Q: What does r2SCAN meta-GGA give for Sc substituting for Ta (ScTa) in Ba2 La1 O6 Ta1 [R$\bar{3}$, no. 148] (1 out of 4)?
A: The lattice parameter a is 6.172 Å, the unit-cell parameter c is 14.81 Å, the average distance from the dopant site to its 6 nearest neighbors is 2.099 Å and the change in average atomic volume is 0.555 %.

Task: estimate the SCAN+rVV10 result for Ta6NbCo6 [R-3m].
Answer: DOS near E$_{F}$ (about ±0.4 eV) 0.942 states/eV per atom

Task: estimate the vdW-DF-C09 result for BaCu2Si [R-3m].
Answer: DOS near E$_{F}$ (about ±0.4 eV) 0.444 states/eV per atom

Task: estimate the PET-OMAD-S (machine-learned potential) result for Ga1 Pd1 Ru2 Sc4 [R$\bar{3}$m, no. 166].
Answer: atomic volume 16.7 Å^3/atom